Computed values

According to r2SCAN on HSE06 geometries, a boron–vacancy defect pair (BSi–VSi) in zinc-blende silicon carbide (3C phase, -1 charge state, spin-1 state, near-Cs symmetry) (remark: such values missed their lab check; the ground state is unsure; may be spin-contaminated; not corrected for spin contamination; values under 150 MHz may be the supercell's) has a spin-spin contribution to the zero-field splitting D of 4744 MHz and an absolute value of the rhombic ZFS parameter E (spin-spin part) of 41 MHz.